[HISS] Cd2Hg2SSe3 (P3m1), (11-20) surface, 6.4 Å film: E_vac − E_CBM = 3.95 eV
[mBEEF] Ti4Nb3 (P21/m): electronic density of states near the Fermi level (within about 0.4 eV) = 1.490 states/eV per atom
[r²SCAN+rVV10] Sc2IrNi3 (R-3m), neutral Ni vacancy defect, supercell size: 24 atoms: electronic density of states near the Fermi level (within about 0.4 eV) = 0.854 states/eV per atom
[DD-r²SCANH] Ba2CaUO6 (P2_1/c), neutral Ba on the U site, supercell size: 40 atoms: theoretical ε(lowest unoccupied) − ε(highest occupied) = 1.666 eV, total magnetization of the cell = 4 μB, largest on-site spin moment = 0.616 μB
[r²SCAN+D3(BJ)-ATM] Mg2Zn4S5Se (Cm), neutral Mg vacancy (site 1 of 2), 36-atom cell, from the pure elements: formation enthalpy = 6.19 eV
[HSE06] Ta4MoCr (P4/mmm), (110) facet, t_film = 11.2 Å (remark: doubtful: it includes the strain energy of another functional's geometry): γ_surf = 2.75 J/m²
[v2-sregTM] BaMgS2O8 (R-3): theoretical band gap = 6.42 eV
[r2SCAN] BaCa2Br6 (P-31m), (11-20) surface, 3.7 Å film: γ_surf = 0.25 J/m²
[r2SCAN] CrCoP (Pnma), (010) facet, t_film = 7.0 Å (remark: doubtful): E_vac − EF = 4.59 eV
[LDA] Pt2Ag7 (P-62m) (remark: doubtful: it includes the strain energy of another functional's geometry): heat of formation = 0.08 eV/atom
[LDA] In2Ga3As3Sb2 (Cm), Te substituting for As (site 1 of 3), 1 in 9 (remark: doubtful: it includes the strain energy of another functional's geometry): substitution energy = 0.15 eV
[vdW-DF] CaSnF6 (Fm-3m), Ga substitutional on Sn, site fraction 1/4: total magnetization of the cell = 1 μB, largest on-site spin moment = 0.160 μB
[vdW-DF3-opt2] LaPtGeSi (P2_1/m): electronic density of states near the Fermi level (within about 0.2 eV) = 0.361 states/eV per atom
[PBEsol] Co2Cu5 (C2/m), (100) facet, t_film = 4.1 Å: E_vac − EF = 4.76 eV
[HSE06] Y6RuIn2 (P31m), Gd substituting for Y (14-fold site), 1 in 18: electronic density of states near the Fermi level (within about 0.4 eV) = 0.845 states/eV per atom, spin polarisation near the Fermi level = 2.79 %, total magnetization of the cell = 8.84 μB, largest on-site spin moment = 7.313 μB
[HSE06] Hf2ZrO (Pnna), (100) surface, 8.3 Å film (remark: doubtful: it includes the strain energy of another functional's geometry): γ_surf = 2.66 J/m²